[SevenNet-l3i5 (machine-learned potential)] AgAlSe₂(101) surface (P4₂/m, #84), slab thickness = 8.6 Å: surface energy = 0.28 J/m2
[r2SCAN meta-GGA] K2TaNbO6 (Imm2), neutral O vacancy (site 2 of 3), 30-atom cell: mean outward shift of the defect site's first shell of neighbours = 0.053 Å, largest shift of a host atom = 0.118 Å
[mBEEF] CuAl5 (Pmmm), (110) surface, 11.2 Å film (remark: doubtful): density of states within about 0.2 eV of the Fermi level = 0.387 states/eV per atom
[DFT (PBEsol)] Ni₃Au₂CuSn₆ (P3̄1m, #162): formation energy = -0.24 eV/atom
[HSE06 hybrid DFT] Ni₂PtF₈(110) surface (C2/m, #12), slab thickness = 10.8 Å (remark: not the ground state): mean distance to the nearest neighbour = 1.922 Å, distance between the film's outermost nuclei = 10.30 Å, shortest distance between two atoms = 1.873 Å
[r2SCAN meta-GGA] RuPdGeSi (Pmn21), (100) surface, 9.4 Å film: surface energy = 1.74 J/m2
[r2SCAN meta-GGA] ZrAg4, (001) film, about 14 Å thick ({110} on the underlying cubic axes), with Cd for the outermost Ag: density of states within about 0.2 eV of the Fermi level = 0.600 states/eV per atom
[r²SCAN+SOC] MgTiRh₄Zn₂ (P4/mmm, #123), neutral Zn vacancy (V_{Zn}) (site 2 of 2), 32-atom supercell: density of states within about 0.4 eV of the Fermi level = 0.464 states/eV per atom
[DFT-LDA] CsReCl₆(112̄0) surface (R3̄, #148), slab thickness = 4.7 Å: electron affinity = 6.01 eV
[r²SCAN+rVV10] VSe₂ (P6̄m2, #187), two-dimensional crystal, 4L: electron affinity = 5.30 eV
[N12] CoMoP₂(101̄0) surface (P6₃/mmc, #194), slab thickness = 14.2 Å: density of states within about 0.2 eV of the Fermi level = 0.580 states/eV per atom
[PBEsol+DMFT] Al₂MnWO₈ (Cmmm, #65): largest lasting moment of a d shell in the paramagnet = 2.952 μB, largest instantaneous moment of a d shell = 3.152 μB